Computed values

K4ZnAs2 (R-3m) (at 0.5 GPa) was studied in r2SCAN meta-GGA, where its calculated direct gap Eg,dir equals 1.253 eV.